Within DFT-r2SCAN, δ-LaB$_3$O$_6$ (remark: without LO-TO splitting) is found to have a highest Γ-point phonon frequency of 1220 1/cm.

Within r²SCAN+U, ZnMnSi2O6 [C2/c] (remark: without LO-TO splitting) is found to have a highest Γ-point phonon frequency of 1053 1/cm.

Au2SbF8 [C2/m] was studied in r²SCAN+rVV10 (remark: without LO-TO splitting), where its highest Γ-point phonon frequency equals 689 1/cm.

Within DFT-r2SCAN, Pr$_3$SbO$_7$ [Cmcm] (remark: has imaginary modes; without LO-TO splitting) is found to have a highest Γ-point phonon frequency of 741 1/cm.